Task: estimate the r2SCAN+rVV10 result for the reaction O-H* + Si(NCO)4 → O-Si(NCO)3* + HNCO on amorphous SiO2 surface with an OH density of 4.1 nm⁻² (supercell area of 1.45 nm²) (remark: this method missed its lab check on barriers; one patch of a glass that a learned potential made; the slab has a lower form).
Answer: transition-state energy relative to the separated reactants 0.23 eV